fully CH3-capped Si(111) (1:1 ratio of CH3 to top-layer Si), etch step (*Si)3Si(CH3) + HBr(g) → (*Si)2SiBr(CH3) + *SiH (HBr breaking the Si-Si back bond), lateral cell size: 1.15 nm²
functional: r²SCAN+rVV10
remark: its k-points omit Γ, so the gap may be too wide
energy of the highest occupied state of the initial slab, referenced to vacuum: -4.10 eV
lowest unoccupied orbital energy of the initial slab on the absolute vacuum scale: -2.71 eV
E_HOMO − E_vac of the slab (after the step, any gaseous product desorbed): -4.35 eV
vacuum-aligned lowest unoccupied level of the product slab, free of gaseous products: -2.91 eV

bcc-W Σ19 (116)[1-10] symmetric tilt grain boundary containing O, areal solute density 1.62 atoms/nm²
functional: r2SCAN
remark: this method missed its lab check
minimum segregation energy over all sites, relative to the most stable bulk W site (negative if bound): -3.62 eV